When a tin atom occupying a silicon lattice site in CrB-type zirconium monosilicide (1/12 substitution) is calculated with DFT-LDA (remark: doubtful: it includes the strain energy of another functional's geometry), the substitution energy E_sub is 1.57 eV.

When an aluminum atom occupying a gallium lattice site in indium gallium nitride (In3Ga2N5) [I-4m2] (1/10 substitution) is calculated with WC (remark: doubtful: it includes the strain energy of another functional's geometry), the substitution energy E_sub is -1.75 eV.

When Zn substituting for Cd (site 3 of 3) in CdI2 [P-3m1] (1 in 12) is calculated with rev-vdW-DF2, the substitution energy E_sub is 0.33 eV.

When Ge substituting for Zn in ilmenite-type ZnSiO3 [R-3] (1 in 8) is calculated with r2SCAN meta-GGA, the substitution energy E_sub is 2.90 eV.

We ran SCAN+rVV10 on a gold atom occupying a palladium lattice site (14-fold site) in Mg2Pd4In3 intermetallic [P-3m1] (1/16 substitution) (remark: doubtful: it includes the strain energy of another functional's geometry) and found that its substitution energy E_sub is 0.22 eV.

When Zn substituting for Cu in V2PdCu [P4/mmm] (1 in 8) is calculated with PET-OMAD-S (machine-learned potential), the substitution energy E_sub is -0.24 eV.

When a molybdenum atom occupying a titanium lattice site in zirconium titanium telluride (ZrTi2Te6) [P-31m] (1/6 substitution) is calculated with DFT-LDA (remark: doubtful: it includes the strain energy of another functional's geometry), the substitution energy E_sub is 2.11 eV.

When an arsenic atom occupying an oxygen lattice site in zircon (ZrSiO4) (1/32 substitution) is calculated with r²SCAN+D3(BJ)-ATM, the substitution energy E_sub is 9.42 eV.